amorphous In-Ga-Zn oxide (In:Ga:Zn = 3:2:1), O atom (neighbours Ga at 1.81 Å (which has 4 O), Ga at 1.85 Å (4 O), Zn at 1.96 Å (4 O)), defect-free, quenched sample 7, 1 eV broadening, energy scale calibrated to ZnO's measured peak by LAK with a full core hole on r²SCAN geometries (remark: not checked against measurements; a learned potential made the glass) => O K-edge absorption cross section at the 1st of 2 peaks 1.13 Mb, O K-edge XAS intensity at the top of peak 2 of 2 (as a cross section) 0.36 Mb